We ran optB88-vdW//r2SCAN+rVV10 on the reaction Al(iBu)3 → C12H26Al* + H* (by C-H scission; Al(iBu)3 = triisobutylaluminium) at a full inhibitor layer of butanethiol (bound by BuSH → C4H9S* + ½ H2; 5.9 per nm²), less one molecule per cell, on bare (110) face of molybdenum (1.54 nm² surface unit cell) (remark: not checked against measurements; an unconfirmed saddle) and found that its ETS relative to the separated reactants is 0.62 eV, its ETS − EIS, with the adsorbed state as initial state (IS) is 1.61 eV and its inhibitor-induced shift in transition-state energy (inhibited minus uninhibited surface, each at its best site) is 2.69 eV. We ran r2SCAN+rVV10 on the reaction HfCl4 → HfCl4* (between the inhibitors) at a full inhibitor layer of aniline (bound by aniline → aniline*; 3.3 per nm²), less one molecule per cell, on a-HfO2 surface covered with fluorine at 6.7 atoms/nm² (1.19 nm² surface unit cell) (remark: not checked against measurements; a lower path may exist; one patch of a glass that a learned potential made; the slab has a lower form; the top may be a constrained point on the way into the layer) and found that its ETS relative to the separated reactants is -0.72 eV and its ETS − EIS, with the adsorbed state as initial state (IS) is 0.66 eV. When tris(tert-butoxy)(hydroxy)silane adsorbed on a full inhibitor layer of (dimethylamino)trimethylsilane (bound by SiMe3(NMe2) + H* → SiC3H9* + C2H7N; 2.8 per nm²), less one molecule per cell, on non-crystalline SiO2 with 4.1 surface OH groups per square nanometer (1.45 nm² surface unit cell) is calculated with transition-state theory on optB88-vdW//r2SCAN+rVV10 (remark: not checked against measurements; one patch of a glass that a learned potential made; the slab has a lower form; with estimated vibrations), the Arrhenius activation energy for molecular desorption (250 °C) is 1.18 eV, the log10 of the molecular desorption rate constant in s⁻¹ at 150 °C is 5.5, the log10 of the molecular desorption rate constant in s⁻¹ at 250 °C is 8.3 and the log10 of the molecular desorption rate constant in s⁻¹ at 350 °C is 10.1. We ran transition-state theory on optB88-vdW//r2SCAN+rVV10 on the reaction [C4H9S]* + HfCl4 → Cl* + [C4H9S]HfCl3 at a full inhibitor layer of butanethiol (bound by BuSH → C4H9S* + ½ H2; 6.1 per nm²) on bare W(110) (1.48 nm² cell, gas at 10 Pa) (remark: not checked against measurements; from a constrained structure, not a true saddle; the top may be a constrained point on the way into the layer; with estimated vibrations) and found that its log10 of the forward rate constant from the adsorbed state (s⁻¹) at 250 °C is -29.1.